DFT results

According to PBEsol+SOC, Mn_V in paramontroseite vanadium dioxide (25% Mn doping) has a N(E) within ~0.4 eV of E_F of 0.567 states/eV per atom, a M_tot per cell of 5.888 μB, a largest on-site spin moment of 2.838 μB and a maximum absolute site-resolved orbital moment m_orb of 0.025 μB. At the HSE06 level, a neutral Pt vacancy (next to 4 Al, 4 Pd and 4 Ti) in Ti2MnPt2PdAl2 (P-4m2) (32-atom cell) shows a N(E) within ~0.4 eV of E_F of 0.279 states/eV per atom. At the r²SCAN+SOC level, Ag3CaSr2 (P-3m1) shows a N(E) within ~0.4 eV of E_F of 0.685 states/eV per atom. At the HSE06 level, InPd2Sb (P21/c) shows a N(E) within ~0.4 eV of E_F of 0.232 states/eV per atom. According to PBEsol, Pb_Ga in Ga2Ni5Pt (I4/mmm) (1/8 substitution) has a N(E) within ~0.4 eV of E_F of 0.972 states/eV per atom, an electron spin polarization in an energy window around E_F of -25.78 %, a M_tot per cell of 5.403 μB and a largest on-site spin moment of 0.346 μB. At the r²SCAN+rVV10 level, Ge substituting for Ga (14-fold site) in YRuGa3 (Pm-3m) (1 in 18) shows a N(E) within ~0.4 eV of E_F of 0.372 states/eV per atom. At the vdW-DF-cx level, Ga2InTi9N3 (P-3m1) shows a N(E) within ~0.4 eV of E_F of 1.060 states/eV per atom. According to r²SCAN-L, GaSbSe2Te (P3m1) has a N(E) within ~0.4 eV of E_F of 0.151 states/eV per atom. At the HSE06 level, Zr6HfSc (P-6m2) shows a N(E) within ~0.4 eV of E_F of 0.584 states/eV per atom. According to r2SCAN, SnRh2Y (P63/mmc) has a N(E) within ~0.4 eV of E_F of 0.703 states/eV per atom. At the TM level, Zr_Ti (7-fold site) in Ti5Te4 (I4/m) (1/15 substitution) shows a N(E) within ~0.4 eV of E_F of 0.885 states/eV per atom. At the HSE06 level, neutral Ni_Co in NiCo8B2Si4 (I-42m) (30 atoms/cell) shows a N(E) within ~0.4 eV of E_F of 0.398 states/eV per atom. At the HSE06 level, Rh7Ir2 (P-31m) shows a N(E) within ~0.4 eV of E_F of 0.892 states/eV per atom. According to OFR2, Mn_Si in gamma-pentaniobium trisilicide (1/12 substitution) has a N(E) within ~0.4 eV of E_F of 0.718 states/eV per atom. According to PBEsol, Pd_Ni in ZnNiRhSc (F-43m) (1/8 substitution) has a N(E) within ~0.4 eV of E_F of 0.464 states/eV per atom. At the HSE06 level, Zn2Sr (P63/mmc) shows a N(E) within ~0.4 eV of E_F of 0.424 states/eV per atom.